Formula; Space group; Method; Remark; net magnetization [Bohr magnetons per atom]
Cs2Pt; P63/mmc; r2SCAN; -; 0.00
As3 In1 Pd3; Pm, monoclinic; r²SCAN+rVV10; -; 0.00
Rh1 Sb1 Se5 Zr1; P2₁/m, monoclinic; r²SCAN+rVV10; -; 0.00
Al2 Ca1 Mn1 O6; P2₁, monoclinic; r²SCAN+U; the magnetic order is undecided; 0.00
BaIr5B3; P1; r2SCAN; -; 0.00
Cr2NiIn; F-43m; r2SCAN; -; 0.20
Ba3 K5 Mo4 Nb4 O24; C2, monoclinic; r2SCAN; the magnetic order is undecided; 0.00
Mg1 N8 Sc1 Ti3 V3; Cm, monoclinic; r2SCAN; -; 0.00